Computed values

hexagonal La2O3 (P-3m1), Hf on La's site next to interstitial H, charge -1, spin 1/2, about Cs symmetry, nucleus: La with 7 O at 2.32 to 2.79 Å, 3.86 Å from the atom with the most spin, mean of 2 alike by HSE06 (remark: hardly checked against measurements for such a metal; a lower, rearranged state exists; the cell is far too small for this state; the orbital term is left out, and may be large; the isotropic part lacks core polarization) -> principal ¹³⁹La hyperfine coupling of smallest magnitude 20.4 MHz, intermediate-magnitude principal value of the ¹³⁹La hyperfine tensor 21.5 MHz, ¹³⁹La A-tensor principal component (largest in magnitude) 21.7 MHz